r2SCAN predicts that PdAgZn2(110) surface (space group Fm-3m, No. 225) (t_film = 6.5 Å) has a D(E) averaged from about 0.2 eV below to about 0.2 eV above E_F of 0.373 states/eV per atom.